1. magnesium cadmium zinc sulfide Mg2Cd2ZnS5 (Imm2, No. 44), (100)-oriented surface, t_film = 8.0 Å: r2SCAN+D3(BJ)-ATM electron affinity 3.62 eV
2. gallium aluminum nitride GaAlN2 (Pca21, No. 29), (100)-oriented surface, t_film = 8.2 Å: HSE06@PBE electron affinity 3.16 eV
3. rubidium lithium bromide RbLiBr2 (Immm, No. 71), (100)-oriented surface, t_film = 6.4 Å: r2SCAN+D3(BJ) electron affinity 1.50 eV
4. potassium sodium copper telluride KNaCu2Te2 (P-3m1, No. 164), (11-20)-oriented surface, t_film = 6.6 Å: PBEsol electron affinity 2.78 eV
5. zirconium copper gallium selenide ZrCuGaSe3 (Cmcm, No. 63), (110)-oriented surface, t_film = 10.8 Å: HSE06 electron affinity 4.05 eV
6. indium gallium aluminum oxide InGa2AlO6 (C2/c, No. 15), (001)-oriented surface, t_film = 5.2 Å: HSE06 electron affinity 4.63 eV
7. 4H-silver monoiodide, freestanding sheet, 1L nanosheet: LDA electron affinity 3.96 eV
8. rubidium gallium phosphide RbGaP (C2/m, No. 12), (010)-oriented surface, t_film = 5.9 Å: r2SCAN electron affinity 2.24 eV
9. CdSnO3 (Pnma), (001) surface, 11.0 Å film: WC electron affinity 5.95 eV
10. CuIn2Se3Cl(010) (Cm, No. 8), t_film = 6.1 Å: PBEsol electron affinity 4.51 eV
11. CdZn4Se4Te(010) (Imm2, No. 44), t_film = 8.2 Å: LDA electron affinity 4.11 eV
12. Pb2SSe(110) (I41/amd, No. 141), t_film = 8.5 Å: HISS+SOC electron affinity 3.76 eV
13. CaMgSb2 (Pmmn), (100) surface, 8.7 Å film: HSE06 electron affinity 3.56 eV
14. Sr3V2O8 (strontium orthovanadate) (C2, No. 5), (100)-oriented surface, t_film = 8.7 Å: r2SCAN electron affinity 2.64 eV
15. Ca2SCl2 (R-3m, No. 166), freestanding sheet, N = 2 layers: LDA electron affinity 3.81 eV
16. In2SeS(110) (Pmn21, No. 31), t_film = 3.8 Å: r2SCAN+D4 electron affinity 4.24 eV